DFT results

Al2GeMgO6(110) surface [C2/c, #15], 12.5 Å thick film by r²SCAN => VBM depth below vacuum 6.70 eV
CoPSe [P213], (001) surface, 8.3 Å film by PBEsol => VBM depth below vacuum 4.92 eV
Ac2Cu2O5(110) surface [C2/m, #12], 7.8 Å thick film by PBEsol => VBM depth below vacuum 3.50 eV
Ag2KSbSe4(100) surface [I-42m, #121], 7.0 Å thick film by r2SCAN+D4 => VBM depth below vacuum 5.24 eV
MgAl2GeN4 [I-42m], (100) surface, 9.0 Å film by LDA => VBM depth below vacuum 6.21 eV
zirconium oxide, film, in (110) orientation,, roughly 7 Å in thickness, outermost Zr sites occupied by W by WC => VBM depth below vacuum 4.93 eV
rubidium iodate(110) surface [Pmn21, #31], 10.9 Å thick film by PBEsol => VBM depth below vacuum 5.72 eV
hafnium(IV) nitride(001) surface [C2/m, #12], 16.2 Å thick film by HSE06 => VBM depth below vacuum 5.82 eV
NiF3 [R-3], (11-20) surface, 4.8 Å film by vdW-DF => VBM depth below vacuum 8.40 eV
CaAlAsO [P63mc], (11-20) surface, 7.8 Å film by HSE06 => VBM depth below vacuum 5.16 eV
I6SnSr2 [C2/m, #12], ultrathin sheet, thickness of 2 layers by rVV10 => VBM depth below vacuum 6.22 eV
scandium(III) telluride(001) surface [Fddd, #70], 6.1 Å thick film by PBEsol => VBM depth below vacuum 4.75 eV